DFT results

According to r²SCAN, Ga2InP2Sb in Cm, No. 8 has a mean distance from the P site to its 4 nearest neighbours of 2.476 Å.
At the r²SCAN level, Ga2InPSb2 in Cm, No. 8 shows a mean distance from the P site to its 4 nearest neighbours of 2.468 Å.